We ran rev-vdW-DF2 on an isolated Ag adatom on the bare InP(110) surface (remark: the same calculation in r2SCAN+rVV10 missed its lab check on barriers) and found that its adatom migration barrier for hopping in the most favourable direction is 0.184 eV and its Ea for hopping along the second-fastest diffusion direction is 0.799 eV. When a single In adatom on Os(0001) is calculated with DFT-PBEsol (remark: the same calculation in r2SCAN+rVV10 missed its lab check on barriers), the adatom migration barrier for hopping in the most favourable direction is 0.091 eV. We ran RPBE on an individual P atom on the (100) surface of Ir (remark: the same calculation in r2SCAN+rVV10 missed its lab check on barriers) and found that its adatom migration barrier for hopping in the most favourable direction is 1.144 eV. We ran RPBE on an isolated Al adatom on Cu(100) under 3% biaxial compressive strain (remark: not checked against measurements) and found that its adatom migration barrier for hopping in the most favourable direction is 0.464 eV and its adatom–surface atom exchange barrier, Eex is 0.649 eV. We ran RPBE on a single Pd adatom on a pseudomorphic Pd bilayer on the Mo(110) surface (remark: not checked against measurements; the adatom is partly embedded, or the surface buckles under it; probably depends on the cell's size; the added element's arrangement is assumed) and found that its adatom migration barrier for hopping in the most favourable direction is 0.396 eV and its adatom–surface atom exchange barrier, Eex is 1.048 eV. When an individual Fe atom on the (111) surface of Pd is calculated with DFT-PBEsol (remark: the same calculation in r2SCAN+rVV10 missed its lab check on barriers), the adatom migration barrier for hopping in the most favourable direction is 0.165 eV. When a single Co adatom on Nb(100) is calculated with RPBE (remark: the same calculation in r2SCAN+rVV10 missed its lab check on barriers), the adatom migration barrier for hopping in the most favourable direction is 1.060 eV and the adatom–surface atom exchange barrier, Eex is 1.386 eV. When a single V adatom on bare α-quartz SiO2(0001), closed by siloxane bridges is calculated with DFT-PBEsol (remark: the same calculation in r2SCAN+rVV10 missed its lab check on barriers; the search for paths was incomplete; a saddle lies slightly off the traced path), the adatom migration barrier for hopping in the most favourable direction is 0.252 eV and the Ea for hopping along the second-fastest diffusion direction is 0.264 eV. When a single Ni adatom on monolayer h-BN under 1.5% of biaxial tension is calculated with rev-vdW-DF2 (remark: the same calculation in r2SCAN+rVV10 missed its lab check on barriers), the adatom migration barrier for hopping in the most favourable direction is 0.395 eV. We ran r2SCAN+rVV10 on an individual Nb atom on the (10-10) surface of Ru (remark: this method missed its lab check on barriers; the slab's magnetism may be an artefact) and found that its adatom migration barrier for hopping in the most favourable direction is 0.286 eV and its Ea for hopping along the second-fastest diffusion direction is 1.292 eV. When an individual F atom on the (110) surface of V is calculated with RPBE (remark: the same calculation in r2SCAN+rVV10 missed its lab check on barriers; the program warned about an electronic state; the slab's magnetism may be an artefact), the adatom migration barrier for hopping in the most favourable direction is 0.139 eV. We ran r2SCAN+rVV10 on a single H adatom supported on a WS2 monolayer sheet (remark: this method missed its lab check on barriers) and found that its adatom migration barrier for hopping in the most favourable direction is 0.324 eV.